First-principles data

## diffusion of the N vacancy along the Σ3 (111)[1-10] symmetric tilt grain boundary in rock-salt TiN
RPBE results
remark: not checked against measurements
segregation energy referenced to the identical defect in bulk TiN (negative values favor segregation): -0.06 eV